When C14H18N4Se2 [P-1] is calculated with r²SCAN+rVV10, the volume per atom is 9.5 Å³ per atom.